Calculated properties

hybrid DFT (HSE06) gives the W interstitial in B-Nb2O5 a distance between W and its nearest neighbor O in the +2 charge state of 1.95 Å and a distance between W and its nearest neighbor O in the 0 charge state of 2.05 Å.